Within Stillinger-Weber (force field), ordered Hg<sub>0.5</sub>Zn<sub>0.5</sub>Se<sub>0.25</sub>Te<sub>0.75</sub> in R3m is found to have a C<sub>44</sub> of 15.65 GPa, a Hill-averaged Poisson ratio of 0.337, a longitudinal wave speed c<sub>L</sub> in a polycrystal of 3.231 km/s, a polycrystalline transverse sound velocity of 1.601 km/s and a Debye temperature from elastic wave velocities of 173.0 K. Pt2Pd2GeSi3 in Pm (-2% biaxial strain in the (001) plane) was studied in DFT-PBE, where its atomic volume equals 15.4 A^3/atom. Within TPSS, HfZr2NbO8 in C222 (remark: doubtful) is found to have a density of states N(E) averaged over approximately E<sub>F</sub> ± 0.4 eV of 0.325 states/eV per atom. Cu<sub>2</sub>Ni in Fm-3m was studied in DFT-PBE, where its ΔE<sub>f</sub> equals 0.44 eV per atom. CuO in P4<sub>2</sub>/mmc was studied in PBE+U, where its density of states N(E) averaged over approximately E<sub>F</sub> ± 0.2 eV equals 0.524 states/eV per atom and its ⟨v<sub>F</sub>⟩ equals 3.220 10⁵ m/s. Ca2FeH6 in Fm-3m (on the lattice of Ca2OsH6) was studied in GW (G0W0@PBE), where its calculated E<sub>g</sub>^dir equals 2.571 eV. Within HSE03, Ga5AlN5P in P3m1 is found to have a calculated band gap E<sub>g</sub> of 0.00 eV. ordered Hf<sub>0.25</sub>Ti<sub>0.25</sub>Zr<sub>0.5</sub>S<sub>2</sub> in C222 (+1.5% equibiaxial strain in (100)) was studied in DFT-PBE (remark: doubtful: the gap is so narrow that the bands may be inverted), where its hole effective mass m<sub>h</sub>* harmonically averaged over directions equals 1.076 m0.